Within a dielectric-dependent hybrid + spin-orbit coupling, the junction between BaZr$_{x}$Ti$_{1-x}$O$_{3}$ (x = 0.75) and YScO$_{3}$, (001) orientation, at the in-plane lattice constant of PrScO$_{3}$ (remark: this method failed a lab check: barrier for electrons) is found to have a CBO (YScO$_{3}$ − BaZr$_{0.75}$Ti$_{0.25}$O$_{3}$) of 2.097 eV.